DFT results

half-Heusler TiIrSb, under an applied pressure of 2 GPa by hybrid DFT (HSE06) → frequency of the lowest Γ-point optical mode (negative values denote imaginary frequencies) 203.4 1/cm